Ir5Rh4Co (P4/mmm, tetragonal), silver on the iridium site (Ag_Ir) (site 2 of 3), Ag doping level: 10%
functional: DFT-PBEsol
density of electronic states g(E) within roughly 0.4 eV on either side of the Fermi level: 1.192 states/eV per atom
degree of spin polarisation around E_F: -3.71 %
net spin magnetic moment per cell: 3.674 Bohr magnetons
largest local magnetic moment (spin contribution): 1.496 Bohr magnetons